First-principles data

| Formula | Space group | Functional | Electron effective mass m* [m_0] |
|---|---|---|---|
| In$_2$Al$_3$As$_5$ | Imm2 | GGA-PBEsol | 0.07 |